With r²SCAN+rVV10, we obtain for rock salt ScN (Fm-3m, no. 225) a modulus of rigidity of 172 GPa and an E-modulus of 408 GPa.